Al6CoRhRu4 (P4mm), +2.25% biaxial strain in the (001) plane by PBEsol (remark: doubtful) => density of states N(E) averaged over approximately EF ± 0.4 eV 0.578 states/eV per atom
NbZr3Se8 (Pmm2) by r2SCAN+D3(BJ) (remark: doubtful: the average over energy may be far from the value at the Fermi level itself, and can even change the other way) => density of states N(E) averaged over approximately EF ± 0.4 eV 0.391 states/eV per atom
Cr2Te3 (P-31c), +1% biaxial strain in the (0001) plane by PBEsol (remark: doubtful: the average over energy may be far from the value at the Fermi level itself, and can even change the other way) => density of states N(E) averaged over approximately EF ± 0.4 eV 0.409 states/eV per atom
AgPtRu2 (P3m1), +1.5% biaxial strain in the (0001) plane by PBE => density of states N(E) averaged over approximately EF ± 0.4 eV 0.732 states/eV per atom
Ni2FeMn (Cmmm) by revTPSS => density of states N(E) averaged over approximately EF ± 0.4 eV 0.907 states/eV per atom, maximum local spin moment 2.969 μ_B
RhRu11 (Amm2), +2.4% biaxial strain in the (010) plane by PBEsol => density of states N(E) averaged over approximately EF ± 0.4 eV 0.878 states/eV per atom, elastic strain energy 32.78 meV/atom, mean in-plane stress σ∥ (positive = tensile) 15.67 GPa
AlIr (R-3m) by LDA => density of states N(E) averaged over approximately EF ± 0.4 eV 0.506 states/eV per atom
Ti5Sn3 (P63/mcm) by PW91 => density of states N(E) averaged over approximately EF ± 0.4 eV 0.967 states/eV per atom
TaNbW2Se8 (Pmm2), -1.2% biaxial strain in the (010) plane by LDA => density of states N(E) averaged over approximately EF ± 0.4 eV 0.362 states/eV per atom
Al7Co3Ti6 (Pmm2) by PBEsol => density of states N(E) averaged over approximately EF ± 0.4 eV 0.929 states/eV per atom, maximum local spin moment 0.012 μ_B
ScB12 (Fm-3m), -0.75% biaxial strain in the (110) plane by PBEsol (remark: doubtful) => density of states N(E) averaged over approximately EF ± 0.4 eV 0.079 states/eV per atom
MoCrCN (Cm) by PBEsol => density of states N(E) averaged over approximately EF ± 0.4 eV 0.668 states/eV per atom
Hf5Si3 (P63/mcm) by PBEsol (remark: doubtful: the average over energy may be far from the value at the Fermi level itself, and can even change the other way) => density of states N(E) averaged over approximately EF ± 0.4 eV 0.481 states/eV per atom
Mn4MgO8 (R-3m) by PBE => density of states N(E) averaged over approximately EF ± 0.4 eV 0.368 states/eV per atom, spin polarization near EF -95.92 %, maximum local spin moment 2.422 μ_B
ZrHf5N6 (P2/m), +3.38% shear strain between [010] and [001] by PBEsol => density of states N(E) averaged over approximately EF ± 0.4 eV 0.290 states/eV per atom, elastic strain energy 8.627 meV/atom, σ_shear 7.246 GPa
ZrHfAl4C5 (R3m), +1.5% uniaxial strain along [11-20], other dimensions held by AM05 => density of states N(E) averaged over approximately EF ± 0.4 eV 0.159 states/eV per atom
NbSiC2 (P3m1), +1.5% uniaxial strain along [1-100], other dimensions held by PBE => density of states N(E) averaged over approximately EF ± 0.4 eV 0.411 states/eV per atom
VSe2 (Pa-3) by LDA => density of states N(E) averaged over approximately EF ± 0.4 eV 0.862 states/eV per atom, spin polarization near EF 19.08 %, maximum local spin moment 2.146 μ_B
Mo2Ti2ZrHfN6 (Pm), -2% biaxial strain in the (001) plane by r2SCAN => density of states N(E) averaged over approximately EF ± 0.4 eV 0.306 states/eV per atom, elastic strain energy 12.80 meV/atom, mean in-plane stress σ∥ (positive = tensile) -9.534 GPa
WHfO4 (Pc), -0.5% biaxial strain in the (001) plane by PBE => density of states N(E) averaged over approximately EF ± 0.4 eV 0.363 states/eV per atom, elastic strain energy 0.682 meV/atom, mean in-plane stress σ∥ (positive = tensile) -1.724 GPa
FeW (Cmmm) by revPBE => density of states N(E) averaged over approximately EF ± 0.4 eV 0.744 states/eV per atom, maximum local spin moment 2.047 μ_B
Al5Cu (Pmmn), at 1.5 GPa by WC => density of states N(E) averaged over approximately EF ± 0.4 eV 0.391 states/eV per atom
Co3Mg2LiO8 (R3m) by LAK (remark: doubtful) => density of states N(E) averaged over approximately EF ± 0.4 eV 0.529 states/eV per atom, spin polarization near EF 14.20 %
Zr5CuSn3 (P63/mcm) by PBEsol => density of states N(E) averaged over approximately EF ± 0.4 eV 0.751 states/eV per atom
Ga3B3N5As (P3m1), at 1 GPa by r2SCAN => density of states N(E) averaged over approximately EF ± 0.4 eV 0.109 states/eV per atom
VWO4 (Cmmm), spins alternating (001) planes by PBEsol => density of states N(E) averaged over approximately EF ± 0.4 eV 0.562 states/eV per atom, maximum local spin moment 1.321 μ_B
Re2W2SeTe7 (Pm) by rev-vdW-DF2 => density of states N(E) averaged over approximately EF ± 0.4 eV 0.407 states/eV per atom
CsCl-type AuLi (Pm-3m) by PBEsol => density of states N(E) averaged over approximately EF ± 0.4 eV 0.235 states/eV per atom, highest Γ-point phonon frequency of the simulation cell 412.1 cm^-1
Al5Co4NbTi2 (Pm), -2.25% biaxial strain in the (100) plane by PBE => density of states N(E) averaged over approximately EF ± 0.4 eV 0.765 states/eV per atom
Cr6YGe6 (P6/mmm), +1% uniaxial strain along [0001], other dimensions held by PBE => density of states N(E) averaged over approximately EF ± 0.4 eV 0.789 states/eV per atom
Pd2Mn (Pnma), +1.5% uniaxial strain along [001] by PBE => density of states N(E) averaged over approximately EF ± 0.4 eV 0.550 states/eV per atom, maximum local spin moment 3.697 μ_B [experimental value: unstrained Pd2Mn (orthorhombic, Pnma): ordered moment = 4 μB (powder, for Mn, sample with 32 at% Mn, neutron diffraction)]
Zn2Cd3Sn3O8 (P4mm) by vdW-DF-cx => density of states N(E) averaged over approximately EF ± 0.4 eV 0.177 states/eV per atom